Formula & Space group & System & Method & Remark & Result \\
\hline
rhombohedral InB2P3 & No. 146 & +2% equibiaxial strain in (11-20) & DFT (PBE) & doubtful: the gap is so narrow that the bands may be inverted & hole mass (harmonic mean over directions) 0.359 m_e \\
trigonal Cd2SeTe & No. 156 & +1.5% equibiaxial strain in (0001) & DFT (PBEsol) & doubtful: the gap is so narrow that the bands may be inverted & hole mass (harmonic mean over directions) 0.112 m_e \\
PbSiF6 & R-3 & +1% biaxial strain in the (10-10) plane & DFT (PBEsol) & doubtful: the cell may not be fully relaxed & hole mass (harmonic mean over directions) 4.393 m_e; energy relative to the unstrained cell 0.563 meV/atom; mean in-plane stress, positive in tension 0.505 GPa \\
tetragonal Y2Ti2O5Se2 & No. 139 & pressure: 4 GPa & r2SCAN meta-GGA & - & hole mass (harmonic mean over directions) 0.558 m_e \\